Simulation summary

| Compound | Functional | Remark | Result |
|---|---|---|---|
| WO2Cl2 + SiH3 → WO2Cl + SiH3Cl reaction with all species adsorbed on the Si-terminated (112) surface of the tetragonal phase of WSi2 | harmonic transition-state theory on RPBE//rev-vdW-DF2 | - | base-10 logarithm of the per-site forward rate constant in s⁻¹ at 200 °C and unit coverages -0.8; base-10 logarithm of the per-site forward rate constant in s⁻¹ at 300 °C and unit coverages 1.5; base-10 logarithm of the per-site forward rate constant in s⁻¹ at 400 °C and unit coverages 3.0; log10 of the reverse rate constant in s⁻¹ at 300 °C, per site at unit coverages 2.8 |
| bond scission of adsorbed CH3OH that gives CH2OH* and H* on nickel (111) | harmonic transition-state theory on RPBE//rev-vdW-DF2 | - | log10 of the forward rate coefficient in s⁻¹ at 200 °C 4.5; log10 of the forward rate coefficient in s⁻¹ at 300 °C 5.9; log10 of the forward rate coefficient in s⁻¹ at 400 °C 6.9; log10 of the reverse rate constant in s⁻¹ at 300 °C, per site at unit coverages 9.5; reactive sticking coefficient at 300 °C (log10) -10.5 |
| the reaction CH3NCH2* → CH3NCH* + H* on Al/Sc-terminated Al3Sc(111) | harmonic transition-state theory on r²SCAN+rVV10//rev-vdW-DF2 | the same calculation in rev-vdW-DF2 missed its lab check on barriers | log10 of the forward rate coefficient in s⁻¹ at 200 °C 7.1; log10 of the forward rate coefficient in s⁻¹ at 300 °C 8.2; log10 of the forward rate coefficient in s⁻¹ at 400 °C 8.9; log10 of the reverse rate constant in s⁻¹ at 300 °C, per site at unit coverages 8.0; reactive sticking coefficient at 300 °C (log10) 0.0 |
| H dissociation step SiHN(C(CH3)(NCH(CH3)2))(CH(CH3)2)(ad) → SiN(C(CH3)(NCH(CH3)2))(CH(CH3)2)(ad) + H(ad) on the Co/Si-terminated CoSi2(110) slab | harmonic transition-state theory on r²SCAN+rVV10//rev-vdW-DF2 | the same calculation in rev-vdW-DF2 missed its lab check on barriers; the saddle has no imaginary mode on a rigid slab; the surface itself rearranges | log10 of the forward rate coefficient in s⁻¹ at 200 °C 5.1; log10 of the forward rate coefficient in s⁻¹ at 300 °C 6.6; log10 of the forward rate coefficient in s⁻¹ at 400 °C 7.6; log10 of the reverse rate constant in s⁻¹ at 300 °C, per site at unit coverages 0.6 |